Q: What does PET-OMat-S (machine-learned potential) give for Mn3S2Se [P63mc]?
A: The elastic constant C44 is 15.96 GPa, the Poisson's ratio (Hill average) is 0.348, the longitudinal speed of sound in a polycrystal is 4.667 km/s, the transverse speed of sound in a polycrystal is 2.254 km/s and the elastic Debye temperature is 262.6 K.